Simulation summary

RuAg<sub>2</sub>LuO<sub>4</sub> (space group #12) was studied in r2SCAN, where its density of states within about 0.2 eV of the Fermi energy equals 0.248 states/eV per atom, its spin polarization near the Fermi level equals -99.69 % and its maximum site-projected spin moment equals 0.826 μB.
ZrHfMn (space group Imma) was studied in PBEsol, where its density of states within about 0.2 eV of the Fermi energy equals 0.947 states/eV per atom.
Within PBE, NiPt<sub>3</sub>GeSi<sub>3</sub> (space group #6) (pressurized to 8 GPa) is found to have a density of states within about 0.2 eV of the Fermi energy of 0.258 states/eV per atom.
TiTaRu2 (space group P4/mmm) (at 8 GPa) was studied in PBEsol, where its density of states within about 0.2 eV of the Fermi energy equals 0.727 states/eV per atom and its average Fermi velocity equals 3.297 10⁵ m/s.
LaPt3B (space group P6/mmm) (+1.6% biaxial strain in the (0001) plane, other dimensions held) was studied in r2SCAN, where its density of states within about 0.2 eV of the Fermi energy equals 0.410 states/eV per atom, its strain energy per atom equals 10.96 meV/atom and its half-trace of the in-plane stress tensor (compression negative) equals 6.028 GPa.
NbBSi2 (space group R3m) (+3% biaxial strain in the (0001) plane) was studied in WC, where its density of states within about 0.2 eV of the Fermi energy equals 0.525 states/eV per atom and its average Fermi velocity equals 4.585 10⁵ m/s.
CuMgPCl (space group #119) was studied in LDA, where its density of states within about 0.2 eV of the Fermi energy equals 0.473 states/eV per atom.
Within PBEsol, TiAl<sub>3</sub> (titanium trialuminide) (space group #139) (constrained to the HfAl<sub>3</sub> lattice) is found to have a density of states within about 0.2 eV of the Fermi energy of 0.373 states/eV per atom.
Within PBE, CuZr (space group #129) is found to have a density of states within about 0.2 eV of the Fermi energy of 0.590 states/eV per atom and an average Fermi velocity of 4.725 10⁵ m/s.
Within PBE, Cd<sub>2</sub>RhMn (space group #225) (pressurized to 3 GPa) is found to have a density of states within about 0.2 eV of the Fermi energy of 0.623 states/eV per atom, an average Fermi velocity of 4.574 10⁵ m/s, a spin polarization near the Fermi level of -28.81 % and a maximum site-projected spin moment of 3.678 μB.
Experiment gives MnPt (P4/mmm) an ordered moment of 4.3 μB (for Mn, neutron diffraction). Within PBEsol, B2 platinum manganese (space group #221) (remark: not the ground state) is found to have a density of states within about 0.2 eV of the Fermi energy of 0.668 states/eV per atom, an average Fermi velocity of 5.288 10⁵ m/s, a spin polarization near the Fermi level of -37.90 % and a maximum site-projected spin moment of 3.652 μB.
Within PBE, RhRu (space group #5) (pressurized to 12 GPa) is found to have a density of states within about 0.2 eV of the Fermi energy of 0.910 states/eV per atom.
Within PBEsol, Si4GeSn3 (space group P2) (+3% uniaxial strain along [010], other dimensions held) is found to have a density of states within about 0.2 eV of the Fermi energy of 0.048 states/eV per atom, a strain energy per atom of 7.061 meV/atom and a uniaxial tensile stress (negative in compression) of 3.011 GPa.
AlNi<sub>2</sub>Hf<sub>2</sub> (space group #127) ((001) plane strained biaxially by +1.6%, remaining dimensions unchanged) was studied in PBEsol, where its density of states within about 0.2 eV of the Fermi energy equals 0.635 states/eV per atom.
Within PBE, NbRuO<sub>4</sub> (space group #65) (+1.2% uniaxial deformation along [010]) is found to have a density of states within about 0.2 eV of the Fermi energy of 0.710 states/eV per atom.
Mo<sub>2</sub>W (space group #164) was studied in LDA (VWN), where its density of states within about 0.2 eV of the Fermi energy equals 0.565 states/eV per atom and its average Fermi velocity equals 7.613 10⁵ m/s.